A (110) slab of Ti4MnRh3 (space group #123) (10.5 Å thick film) was studied in hybrid DFT (HSE06), where its work function equals 4.47 eV.